As₂SeS₂ (#5); DFT-HSE06; theoretical least direct gap: 1.91 eV